Formula	Space group	Case	lab value	Method	Remark	Result
NiPt₄Ba₂Ge₃	P4̄m2	neutral V_Ge center (5-fold site), supercell of 30 atoms	-	r2SCAN+rVV10	-	density of states within about 0.4 eV of the Fermi energy 0.698 states/eV per atom
Ag2CuSnSe4	I-42m	neutral Se-on-Sn antisite, 32-atom cell, from the pure elements	-	r²SCAN	-	energy of formation 2.41 eV
AgRhBa₂N	P4/mmm	P_N center, sublattice concentration 1/6	-	r2SCAN+rVV10	-	energy of substitution 0.11 eV
AuMgP	P3m1	neutral Mg_Au center (3-fold site), pure-element reservoirs, 24-atom supercell	-	r²SCAN	-	energy of formation -0.55 eV
SnCu₃O₄	I4mm	-	-	RPA@r2SCAN	-	formation energy per atom -0.69 eV atom⁻¹
Bi₂ScCa	R3̄m	Sb_Bi center, sublattice concentration 1/14	-	r2SCAN+rVV10+SOC	doubtful: it includes the strain energy of another functional's geometry	energy of substitution -0.40 eV
ordered In₀.₅Ga₀.₅Se	Pmma	Hg_In center, sublattice concentration 1/8	-	LDA	doubtful	total magnetic moment per cell 0.000 μ_B; maximum spin magnetic moment on a single atom 0.000 μ_B
hexagonal perovskite Ru₂CaBa₃O₉	-	neutral Niᵢ center, pure-element reservoirs, 30-atom supercell	-	GAM	not the ground state; doubtful: it includes the strain energy of another functional's geometry	energy of formation 2.68 eV
Sc₆As₅Te	C2/m	neutral Te_Sc center (site 2 of 2), pure-element reservoirs, 36-atom supercell	-	GGA-PBEsol	-	energy of formation 4.90 eV
ordered Hf₀.₆₂₅Ti₀.₃₇₅C	P1	neutral V_C center (site 7 of 8), supercell of 48 atoms	-	GGA-PBEsol	-	density of states within about 0.4 eV of the Fermi energy 0.199 states/eV per atom
PdCs₂H₄	P4₂/mnm	-	-	HSE	doubtful	hole effective mass (harmonic mean over directions) 7.745 mₑ
InV₅C₂	Immm	-	-	r²SCAN	-	density of states within about 0.4 eV of the Fermi energy 0.586 states/eV per atom; Voigt–Reuss–Hill shear modulus 104.2 GPa; aggregate Young's modulus Y (VRH) 268.7 GPa; Poisson's ratio (Voigt–Reuss–Hill average) 0.290; polycrystalline longitudinal sound velocity 7.196 km/s; aggregate shear-wave velocity VS 3.915 km/s
TiGeO₄	C2/m	(110)-oriented surface, slab thickness = 7.0 Å	-	r2SCAN+D3(BJ)	-	ionization energy 7.91 eV
Al₆GaSb₇	R3m	neutral Ga_Sb center (site 2 of 7), supercell of 42 atoms	-	r²SCAN	-	mean radial shift ⟨Δr⟩ of the defect's first neighbours (negative if inward) -0.150 Å; maximum displacement of a host atom from its unrelaxed position 0.157 Å
AlZn₃La	I4mm	(100)-oriented surface, slab thickness = 6.5 Å	-	vdW-DF-cx	-	density of states within about 0.2 eV of the Fermi energy 0.708 states/eV per atom
Ni₂TiZrGe₂	R3m	(112̄0)-oriented surface, slab thickness = 8.1 Å	-	HSE	-	electron affinity χ 3.63 eV
PtTiSe₄	C2/m	nanosheet, 3-layer	-	r2SCAN+D3(BJ)	-	calculated band gap Eg 0.60 eV
PtCoW₂	I4/mmm	(100)-oriented surface, slab thickness = 5.6 Å	-	r2SCAN+rVV10	-	workfunction 4.66 eV
Fe₄Mo	I4/m	(110)-oriented surface, slab thickness = 18.0 Å	-	GGA-PBEsol	-	workfunction 4.19 eV
calcium zinc oxysulfide (CaZnOS)	P6₃mc	(112̄0)-oriented surface, slab thickness = 9.3 Å	-	r2SCAN+D3(BJ)-ATM	-	electron affinity χ 2.08 eV
potassium hexahydridosilicate (K₂SiH₆)	P3̄m1	(112̄0)-oriented surface, slab thickness = 10.6 Å	-	r2SCAN+D4	doubtful: it includes the strain energy of another functional's geometry	surface energy σ 0.48 J/m^2
NiCr₂B₂	P4/mbm	C_B center, sublattice concentration 1/16	-	SevenNet-0 (machine-learned potential)	-	energy of substitution 1.31 eV
YGe₂NbO₈	I4̄m2	Bi_Ge center (site 1 of 2), sublattice concentration 1/6	-	GGA-PBEsol	doubtful	total magnetic moment per cell 0.108 μ_B; maximum spin magnetic moment on a single atom 0.016 μ_B
CaGe₂O₅	Pbam	In_Ge center (6-fold site), sublattice concentration 1/8	-	r²SCAN	-	calculated largest gap near EF 3.146 eV; calculated energy of the lowest unoccupied state relative to the highest occupied state 0.000 eV
Sn₂Mg₆Sr	P4/mmm	-	-	r²SCAN	-	density of states within about 0.4 eV of the Fermi energy 0.333 states/eV per atom
In3AlN3P	P3m1	(11-20) surface, 5.3 Å film	-	HSE12	doubtful: this k-mesh is coarse for a metal	electron affinity χ 4.07 eV
potassium hexachlorocadmate (K₄CdCl₆)	R3̄c	neutral V_K center (6-fold site), supercell of 44 atoms	-	GGA-PBEsol	doubtful	total magnetic moment per cell 0.302 μ_B; maximum spin magnetic moment on a single atom 0.017 μ_B
InRuLa₃	R3c	-	-	r²SCAN	-	density of states within about 0.4 eV of the Fermi energy 0.734 states/eV per atom
HfGa₂CdO₆	P3̄m1	-	-	GGA-PBEsol	doubtful	hole effective mass (harmonic mean over directions) 1.610 mₑ
A15 Mo₃Ge	-	-	formation enthalpy = -21 kJ/mol	OFR2	doubtful: it includes the strain energy of another functional's geometry	formation energy per atom -0.15 eV atom⁻¹
D019 Mn₃Ge	-	Co_Ge center, sublattice concentration 1/6	-	GGA-PBEsol	doubtful	total magnetic moment per cell 13.07 μ_B
germanium disulfide (GeS₂)	Fdd2	(100)-oriented surface, slab thickness = 11.9 Å	-	PET-MAD-S 1.6 (machine-learned potential)	doubtful: the cells may differ in a second way, such as a distortion that only some of them made, so their differences needn't come from the stated change	surface energy σ 0.45 J/m^2